{"formula": "W (110), bare", "case": "reaction Mo(cht)(CO)3 → Mo(cht)(CO)3* (between the inhibitors; Mo(cht)(CO)3 = tricarbonyl(cycloheptatriene)molybdenum) at a full inhibitor layer of 3-hexyne (bound by hexyne → C6H9* + ½ H2; 3.4 per nm²), less one molecule per cell,, 1.48 nm² supercell, gas pressure 10 Pa", "xc": "transition-state theory on rev-vdW-DF2//r²SCAN+rVV10", "remark": "not checked against measurements; from a constrained structure, not a true saddle; the top may be a constrained point on the way into the layer; with estimated vibrations", "log10 of the net rate per site in s⁻¹, ignoring competing reactions (150 °C)": -1.5, "log10 of the net rate per site in s⁻¹, ignoring competing reactions (250 °C)": -2.0, "log10 of the net rate per site in s⁻¹, ignoring competing reactions (350 °C)": -2.3}
{"formula": "amorphous SiO2 surface with an OH density of 4.1 nm⁻²", "case": "reaction O-H* + SiHCl3 → O-SiHCl2* + HCl, 1.45 nm² surface unit cell", "xc": "r²SCAN+rVV10", "remark": "this method missed its lab check on barriers; a lower path may exist; one patch of a glass that a learned potential made; the reference surface relaxed to a lower form; the slab has a lower form", "transition-state energy (relative to the separated reactants) [eV]": 0.21}
{"formula": "amorphous HfO2 with 6.7 OH per nm²", "case": "reaction [C3H4F3S]* + HfCl4 → Cl* + [C3H4F3S]HfCl3 at a full inhibitor layer of CF3C2H4SH (bound by CF3C2H4SH + OH* → C3H4SF3* + H2O; 3.3 per nm²), less one molecule per cell,, 1.19 nm² cell", "xc": "rev-vdW-DF2//r²SCAN+rVV10", "remark": "not checked against measurements; from a constrained structure, not a true saddle; one patch of a glass that a learned potential made; the constraint may raise the top; the products lie above the transition state", "transition-state energy (relative to the separated reactants) [eV]": 0.31}
{"formula": "clean TiN (100) facet", "case": "reaction Ru(tmm)(CO)3 → Ru(tmm)(CO)2* + CO* (Ru(tmm)(CO)3 = tricarbonyl(trimethylenemethane)ruthenium) at a full inhibitor layer of p-toluidine (bound by toluidine → C7H8N* + ½ H2; 5.6 per nm²), less one molecule per cell,, 1.78 nm² supercell, gas pressure 10 Pa", "xc": "transition-state theory on rev-vdW-DF2//r²SCAN+rVV10", "remark": "not checked against measurements; from a constrained structure, not a true saddle; with estimated vibrations", "log10 of the reaction probability per collision (250 °C)": -51.7}
{"formula": "Cu (111), bare", "case": "reaction AlH3(NMe3) → AlH3* + NMe3* (AlH3(NMe3) = trihydrido(trimethylamine)aluminium) at a full inhibitor layer of butanethiol (bound by BuSH → C4H9S* + ½ H2; 6.1 per nm²), less one molecule per cell,, 1.48 nm² surface unit cell", "xc": "rev-vdW-DF2//r²SCAN+rVV10", "remark": "not checked against measurements; other bonds change too", "reaction energy (from the separated reactants to the adsorbed products) [eV]": -0.60}
{"formula": "amorphous WO3, OH coverage 4.1 nm⁻² (native WOx model)", "case": "reaction O-H* + MoCl5 → O-MoCl4* + HCl at a full inhibitor layer of trimethoxy(propyl)silane (bound by Si(nPr)(OMe)3 + H* → SiC5H13O2* + CH4O; 2.0 per nm²), 1.46 nm² supercell, gas pressure 10 Pa", "xc": "transition-state theory on HSE06-D3(BJ)//r²SCAN+rVV10", "remark": "not checked against measurements; a surface atom is drawn up, over an unknown barrier; one patch of a glass that a learned potential made; with estimated vibrations", "Arrhenius activation energy of desorption of the gaseous product (400 °C) [eV]": 0.57, "log10 of the rate constant of desorption of the gaseous product in s⁻¹ (400 °C)": 10.5}
{"formula": "native cobalt oxide, modelled as wurtzite CoO(0001) with 5.7 bridging OH/nm²", "case": "reaction C6H11O* + H2 → C6H12O + H* at a full inhibitor layer of 3-hexyne (bound by hexyne + H* → C6H11*; 2.8 per nm²), 1.40 nm² surface unit cell", "xc": "r²SCAN+rVV10", "length of the new H-Co bond in the product [Å]": 1.60}
{"formula": "bare Ru(0001)", "case": "reaction TaCl5 → TaCl4* + Cl* at a full inhibitor layer of (dimethylamino)trimethylsilane (bound by SiMe3(NMe2) → SiC5H14N* + ½ H2; 1.9 per nm²), 1.57 nm² cell", "xc": "r²SCAN+rVV10", "remark": "may include the layer's own decomposition; the inhibitors move aside, over an unknown barrier", "Bader charge of the reacting Ru atom at the transition state [e]": 0.10}
{"formula": "H-terminated Ge(100)-(2×1), one H per surface dimer atom", "case": "reaction Ge-H* + HfCl4 → Ge-Cl* + HfHCl3, 1.28 nm² surface unit cell", "xc": "optB88-vdW//r²SCAN+rVV10", "remark": "not checked against measurements", "reaction energy (from the separated reactants to the adsorbed products) [eV]": 0.40, "reaction energy (from the separated reactants to the separated products) [eV]": 1.19, "desorption energy of the gaseous product [eV]": 0.80}
{"formula": "hydroxylated wurtzite ZnO(0001) (5.6 bridging OH/nm²)", "case": "reaction Ru(tmm)(CO)3 → RuC7H6O3* (in which the surface's O-H bond parts; Ru(tmm)(CO)3 = tricarbonyl(trimethylenemethane)ruthenium) at a full inhibitor layer of (dimethylamino)trimethylsilane (bound by SiMe3(NMe2) + H* → SiC3H9* + C2H7N; 2.8 per nm²), less one molecule per cell,, 1.44 nm² surface unit cell", "xc": "rev-vdW-DF2//r²SCAN+rVV10", "remark": "not checked against measurements; the polar slab has an unscreened field", "transition-state energy (relative to the separated reactants) [eV]": 0.10, "activation barrier (from the adsorbed state) [eV]": 0.77}
{"formula": "amorphous MoO3 with 4.1 OH per nm² (a model of molybdenum's native oxide)", "case": "reaction O-H* + Ru(EtCp)(dmpd) → O-Ru(dmpd)* + EtCpH (Ru(EtCp)(dmpd) = (2,4-dimethylpentadienyl)(ethylcyclopentadienyl)ruthenium), 1.46 nm² cell", "xc": "rev-vdW-DF2//r²SCAN+rVV10", "remark": "r2SCAN+rVV10 missed its lab check on barriers; a spin crossing wasn't calculated; an approximate top, which may be no true saddle; an electron probably moves on adsorption; its electronic state is in doubt; one patch of a glass that a learned potential made; the adsorbed molecule is an ion; the path was followed in a higher electronic state", "activation barrier (from the adsorbed state) [eV]": 1.28}
{"formula": "F/NH-terminated amorphous Si3N4 (4.3 F nm⁻², 4.3 NH nm⁻²)", "case": "reaction N-H* + Ru(PhEt)(Et-chd) → N-Ru(Et-chd)(PhEt·H)* (Ru(PhEt)(Et-chd) = (1-ethyl-1,4-cyclohexadiene)(ethylbenzene)ruthenium), 1.16 nm² surface unit cell", "xc": "optB88-vdW//r²SCAN+rVV10", "remark": "not checked against measurements; its edge-sharing tetrahedra may be unusually reactive; one patch of a glass that a learned potential made; the slab has a lower form", "reaction energy (from the separated reactants to the adsorbed products, with the surface annealed) [eV]": -0.37}
{"formula": "NH2/H-terminated Si(100)-(2×1) (one of each per dimer, all NH2 on the same side of the dimer row)", "case": "reaction N-H* + HfCl4 → N-HfCl3* + HCl at a full inhibitor layer of butanethiol (bound by BuSH + NH2* → C4H9S* + NH3; 3.4 per nm²), less one molecule per cell,, 1.18 nm² surface unit cell", "xc": "rev-vdW-DF2//r²SCAN+rVV10", "remark": "not checked against measurements; from a constrained structure, not a true saddle", "transition-state energy (relative to the separated reactants) [eV]": 0.20, "activation barrier (from the adsorbed state) [eV]": 1.53, "shift of the transition-state energy by the inhibitor (inhibited less uninhibited surface, each at its best site) [eV]": 0.47}
{"formula": "Co (0001), bare", "case": "dicarbonyl(cyclopentadienyl)(ethyl)ruthenium adsorbed, 0.84 nm² surface unit cell", "xc": "transition-state theory on rev-vdW-DF2//r²SCAN+rVV10", "remark": "this method missed its lab check on desorption", "Arrhenius activation energy of molecular desorption (250 °C) [eV]": 1.97, "log10 of the rate constant of molecular desorption in s⁻¹ (150 °C)": -4.0, "log10 of the rate constant of molecular desorption in s⁻¹ (250 °C)": 0.5, "log10 of the rate constant of molecular desorption in s⁻¹ (350 °C)": 3.6, "log10 of the rate constant of molecular desorption in s⁻¹ (450 °C)": 5.7}